Calculated properties

With SG4, we obtain for the (1 0 0) orthorhombic calcium copper oxide CaCu2O3 surface (space group Pmmn, #59) (8.1 Å slab) a conduction band minimum below the vacuum level of 3.7 eV.
Calculations on Ba6Zn6Ge3Sn2Si (space group P-62m) with SOGGA (remark: doubtful: it includes the strain energy of another functional's geometry) yield an excess enthalpy over a mechanical mixture of P-6m2 Ba2Zn2GeSn and P-6m2 Ba2Zn2GeSi of -3.348 meV atom⁻¹.
In experiments on undoped CrSi2 (P6222), the band gap is 0.3 eV (approximate value). With r2SCAN, we obtain for Te substituting for Cr in C40 CrSi2 (space group P6222) (4.17% Te) a calculated widest gap in the density of states around E_F of 0.254 eV and a calculated E_gap (HOMO-LUMO) of 0.254 eV.
Calculations on the (110) surface of RuPt4Pd (space group P4/mmm) (3.9 Å film) with optB88-vdW yield an E_vac − E_F of 5.8 eV.
With LDA, we obtain for neutral In_As (next to 4 Ga and 2 In) in triclinic In4Ga3As2Sb5 (space group P1, #1) (28-atom supercell) a N(E) within ~0.4 eV of E_F of 0.471 states/eV per atom.
With MACE-MPA-0+D3(BJ) (machine-learned potential), we obtain for Sb substituting for S (site 2 of 2) in 3R-MoS2 (space group R3m) (1 in 32) a ΔE_sub of 1.9 eV.
Calculations on tetragonal CoNiCu3Al5 intermetallic (space group P4mm, #99) with r2SCAN yield a N(E) within ~0.2 eV of E_F of 0.184 states/eV per atom, a spin polarization around the Fermi energy of 12.96 % and a highest spin magnetic moment among all atomic sites of 0.870 Bohr magnetons.
Calculations on a neutral Ne interstitial in hcp Ba (space group P63/mmc) (36-atom cell, from the pure elements) with PET-OMAD-S (machine-learned potential) yield a formation energy E_f of 0.8 eV.
With r2SCAN+D3(BJ), we obtain for a two-dimensional structure of monoclinic BiIn2SbTe6 (space group Pm, #6) (2 ML) (remark: doubtful) an IP of 4.8 eV.
Calculations on Hf4PdCu (space group P4/mmm) with LDA yield a N(E) within ~0.4 eV of E_F of 0.648 states/eV per atom.
With r2SCAN, we obtain for Rh_Sr in orthorhombic strontium copper oxide Sr2CuO3 (space group Immm, #71) (1 out of 10) a lattice parameter along the a axis of 3.473 Å, a b-axis length of 3.930 Å, a c lattice constant of 12.68 Å and a change in average atomic volume of -0.298 %.
With r2SCAN, we obtain for monoclinic AuAsTe (space group P21/c, #14) a volume per atom of 27 A^3/atom.